At the HSE06 level, Cs4NiPtAs4 (space group Pnnm, orthorhombic) shows a calculated bandgap of 1.5 eV.